crystal & symmetry & system & theory & remark & result \\
\hline
AsRuTe & No. 14 & sheared by +5.4% between the [100] and [010] axes & r2SCAN meta-GGA & - & lowest q = 0 optical phonon frequency ν$_{opt}$ (minus sign if imaginary) 100.2 1/cm \\
Br$_6$Li$_2$RbSb & No. 148 & - & vdW-DF-cx & - & shear modulus (VRH average) 8.03 GPa; E$_{Hill}$ 20.72 GPa; second-order elastic constant C$_{11}$ 33.85 GPa; second-order elastic constant C$_{12}$ 12.31 GPa; second-order elastic constant C$_{13}$ 9.40 GPa \\
La$_2$O$_6$ScY & No. 187 & - & vdW-DF3-opt2 & - & hole effective mass m$_h$* harmonically averaged over directions 1.579 m_0; shear modulus (VRH average) 35.35 GPa; E$_{Hill}$ 95.53 GPa; second-order elastic constant C$_{11}$ 140.3 GPa; second-order elastic constant C$_{12}$ 93.91 GPa; second-order elastic constant C$_{13}$ 49.00 GPa \\
YSc2Cu3O6 & C2/m & - & r2SCAN meta-GGA & - & largest normal-mode wavenumber at the simulation cell's Brillouin-zone center 694.7 1/cm; enthalpy of mixing ΔH$_{mix}$ from the R-3m end members ScCuO$_2$ and YCuO$_2$ 12.48 meV atom⁻¹ \\
CPSb$_2$Zr$_4$ & No. 164 & - & HSE06 hybrid DFT & - & calculated bandgap energy 0.00 eV \\
AgCuHgGeTe4 & I-4 & - & HSE06 hybrid DFT & doubtful: the gap is so narrow that the bands may be inverted & hole effective mass m$_h$* harmonically averaged over directions 0.093 m_0 \\
Bi$_2$O$_2$S (bismuth oxysulfide) & No. 164 & ε$_{biax}$ = +1% in the (0001) plane & SOGGA11 & - & lowest q = 0 optical phonon frequency ν$_{opt}$ (minus sign if imaginary) 68.26 1/cm \\
Cd4SSe3 & Pmn21 & at 3 GPa & DFT (PBEsol) & - & volume 25.9 Å^3/atom \\